Calculated properties

[r2SCAN] CrRuAl3 in I4mm: mean atomic volume = 14.1 Å3/atom